Formula	System	Functional	Dipole moment at a separation of 0.7 Å [D]	Dipole moment at a separation of 0.8 Å [D]	Dipole moment at a separation of 0.9 Å [D]	Dipole moment at a separation of 1 Å [D]	Dipole moment at a separation of 1.1 Å [D]	Dipole moment at a separation of 1.2 Å [D]
an isolated pair of neutral Cr and Te atoms	lowest electronic state found, positive if the Te end is positive	scalar-relativistic r²SCAN	0.12	-3.01	-3.01	-2.24	-0.80	-0.54